Calculations on HfS$_3$Se$_5$Sn$_3$ (space group P3m1, No. 156) (-1% biaxial strain parallel to (0001)) with r2SCAN+rVV10 yield an onset energy of strong light absorption (abs. coeff. 10/μm) of 2.143 eV, a reflectance R at λ = 589 nm of 32.99 %, a real refractive index (589 nm) of 3.647, a k (589 nm) of 0.420, a real refractive index (193 nm) of 2.218 and a k (193 nm) of 2.454. Calculations on BrF$_2$Na (space group R-3m, No. 166) (-3.6% biaxial strain parallel to (0001)) with r²SCAN yield an onset energy of strong light absorption (abs. coeff. 10/μm) of 5.372 eV, a reflectance R at λ = 589 nm of 6.768 %, a real refractive index (589 nm) of 1.703 and a k (589 nm) of 0.001. Calculations on BaCaHN (space group P6$_3$mc, No. 186) with HLE17 yield an onset energy of strong light absorption (abs. coeff. 10/μm) of 2.661 eV, a reflectance R at λ = 589 nm of 20.18 %, a real refractive index (589 nm) of 2.631, a k (589 nm) of 0.000, a real refractive index (193 nm) of 1.684 and a k (193 nm) of 1.312. With N12-SX, we obtain for CN$_2$OS$_2$ (space group P2$_1$2$_1$2$_1$, No. 19) an onset energy of strong light absorption (abs. coeff. 10/μm) of 3.508 eV, a reflectance R at λ = 589 nm of 12.70 %, a real refractive index (589 nm) of 2.107, a k (589 nm) of 0.000, a real refractive index (193 nm) of 2.257 and a k (193 nm) of 1.235.